First-principles data

* BiSbTe3 in P2/m, interstitial As, an ordered alloy, in the growth that favours it most, with chemical potentials relative to the elements of 0 eV for As: r²SCAN+rVV10 with HSE06 band edges (remark: an unsure finite-size correction; a lower state may be missing; not checked against measurements) formation energy in the +3 charge state with the Fermi level at the valence band maximum 0.89 eV, formation energy in the +2 charge state with the Fermi level at the valence band maximum 1.40 eV, formation energy in the +1 charge state with the Fermi level at the valence band maximum 1.58 eV, formation energy in the 0 charge state with the Fermi level at the valence band maximum 1.90 eV, formation energy in the -1 charge state with the Fermi level at the valence band maximum 2.16 eV, formation energy in the -3 charge state with the Fermi level at the valence band maximum 3.97 eV